Simulation summary

Formula  Space group  Functional  Result
Ti4RuS8  C2/m  r2SCAN  unscreened plasma energy of free electrons 2.21 eV; least unscreened plasma energy over polarisations 1.49 eV; lowest plasmon 21.42 eV; sunlight absorbed by an opaque piece 60 %; daylight through a 10 nm film 38 %; width of hyperbolic range 0.00 eV
LaGeBO5  P31  r2SCAN  elastic constant (C15) -0.6 GPa
La8PtAs3Te4  R-3m  r2SCAN+rVV10  states at Fermi level with spin-orbit coupling 0.41 per eV per atom
Ca3Ni3Ga8  Immm  r2SCAN  nearest neighbours (Ni–Ga) 2.42 Å; nearest neighbours (Ca–Ga) 3.01 Å
MoRu4Al3  P4/mmm  r2SCAN  permittivity at 633 nm (ε1) 16; permittivity at 633 nm (ε2) 26
CaMn4Ge6  I-42m  r2SCAN  volume 17.5 Å³ per atom
Ag2MgP2S6  C2/c  r2SCAN with spin–orbit coupling  valence spin splitting 0.00 meV; valence spin splitting coefficient α 0.00 eV Å; conduction spin splitting 0.00 meV; conduction spin splitting coefficient α 0.00 eV Å
RbScInTe3  P21/m  r2SCAN+rVV10  resistivity times mean free path along worst axis 699 ×10⁻¹⁶ Ω m²
Ba3Mg4Si4  Immm  r2SCAN  mean Bader basin volume (Ba) 27.6 Å³; mean Bader basin volume (Mg) 8.6 Å³; mean Bader basin volume (Si) 42.2 Å³
Mg5Pd6P  Cmmm  r2SCAN  field gradient Vzz (P) -0.97 ×10²¹ V/m²; field gradient's asymmetry (P) 0.37
LiInSn2Cl6  R3  r2SCAN+rVV10  volume 28.3 Å³ per atom
Tl2CaNiF6  Fm-3m  HSE06  sizes of the largest moments within atomic spheres (Ni) 1.77 μB